First-principles data

Formula; Space group; System; Theory; Remark; Result
ZrB2 (zirconium diboride); P6/mmm, #191; oxygen at an interstitial site, another low site, O next to 1 B, 1.29 Å from the nearest ideal B site; RPBE on rescaled r²SCAN geometries; not checked against measurements; energy relative to the most stable r2SCAN site (O with 2 B neighbors) excluding zero-point energy 0.13 eV
MoSi2 (molybdenum disilicide); I4/mmm, #139; phosphorus at an interstitial site, another low site, P next to 4 Si and 3 Mo, host Si displaced off the lattice sites, 0.73 Å from the nearest ideal Si site; r²SCAN; not checked against measurements; energy above the r2SCAN ground-state configuration (P coordinated by 4 Si and 4 Mo, ZPE not included) 0.03 eV
Ti2CN; I4_1/amd, #141; chlorine at an interstitial site, another low site, Cl takes a site of N and pushes that atom out, Cl next to 6 Ti and 7 C and 4 N, one N atom moved from its own site to a site of C, host C displaced off the lattice sites, 0.03 Å from the nearest ideal N site; r²SCAN+rVV10 on rescaled r²SCAN geometries; "not checked against measurements; the lowest interstitial has a host atom off its site, which may take a high barrier to reach; the small cell strains the interstitial, raising its energy"; E − E_min(r2SCAN), E_min at the site with Cl next to 6 Ti, 8 N, 1 C and host C displaced off the lattice sites, without ZPE 0.12 eV
WC; P-6m2; interstitial S, another low site, S takes a site of C and pushes that atom out, S next to 6 W and 9 C, host C displaced off the lattice sites, 0.05 Å from the nearest ideal C site; r²SCAN; not checked against measurements; ZPE-uncorrected site energy measured from the r2SCAN-preferred sulfur site (coordination of 6 W and 9 C, host carbon displaced off the lattice sites) 0.14 eV
TaN (tantalum nitride); P-62m, #189; iodine at an interstitial site, another low site, I takes a site of N and pushes that atom out, I next to 5 Ta and 5 N, host Ta/N displaced off the lattice sites, 0.41 Å from the nearest ideal N site; r²SCAN; "not checked against measurements; the small cell strains the interstitial, raising its energy"; "relative energy (above r2SCAN's most stable site, which has I next to 5 Ta and 5 N, host Ta/N displaced off the lattice sites; without zero-point energy) 0.03 eV"
Ta2C (tantalum hemicarbide); P-3m1, #164; boron at an interstitial site, another low site, B takes a site of C and pushes that atom out, B next to 6 Ta and 1 C, host C displaced off the lattice sites, 0.11 Å from the nearest ideal C site; r²SCAN; not checked against measurements; energy above the r2SCAN ground-state configuration (B coordinated by 6 Ta and 2 C, ZPE not included) 0.02 eV
Ni2Si (dinickel silicide); Pnma, #62; sulfur at an interstitial site, another low site, S next to 4 Ni and 2 Si, host Si displaced off the lattice sites, 1.04 Å from the nearest ideal Si site; RPBE on rescaled r²SCAN geometries; "not checked against measurements; the small cell strains the interstitial, raising its energy"; energy above the r2SCAN ground-state configuration (S coordinated by 4 Ni and 2 Si, ZPE not included) 0.15 eV
Mo2C (dimolybdenum carbide); Pbcn, #60; sulfur at an interstitial site, another low site, S takes a site of C and pushes that atom out, S next to 6 Mo and 1 C, host C displaced off the lattice sites, 0.47 Å from the nearest ideal C site; RPBE on rescaled r²SCAN geometries; "not checked against measurements; the lowest interstitial has a host atom off its site, which may take a high barrier to reach"; relative energy above the r2SCAN lowest-energy site, where S has 6 Mo nearest neighbors and host C atoms are relaxed off their lattice sites, no ZPE 0.01 eV
Ta2N (ditantalum nitride); P-31m, #162; sulfur at an interstitial site, another low site, S next to 6 Ta and 1 N, host N displaced off the lattice sites, 2.07 Å from the nearest ideal Ta site; RPBE on rescaled r²SCAN geometries; "not checked against measurements; the lowest interstitial has a host atom off its site, which may take a high barrier to reach"; ZPE-uncorrected site energy measured from the r2SCAN-preferred sulfur site (coordination of 6 Ta and 1 N, host nitrogen displaced off the lattice sites) 0.06 eV
NiSi (nickel monosilicide); Pnma, #62; iodine at an interstitial site, another low site, I takes a site of Si and pushes that atom out, I next to 5 Ni and 4 Si, one Si atom moved from its own site to a site of Ni, host Ni displaced off the lattice sites, 0.26 Å from the nearest ideal Si site; r²SCAN+rVV10 on rescaled r²SCAN geometries; "not checked against measurements; the lowest interstitial has a host atom off its site, which may take a high barrier to reach; the small cell strains the interstitial, raising its energy"; ΔE vs. r2SCAN ground-state site (I coordinated by 5 Ni + 3 Si, one Si relocated to the Ni sublattice, off-site host Ni), excl. ZPE 0.11 eV